First-principles data

At the LDA level, cubic SiC7 [P-43m, no. 215] (remark: doubtful: it includes the strain energy of another functional's geometry) shows a mixing energy relative to Si and C in the Fd-3m structure of 436.3 meV/atom.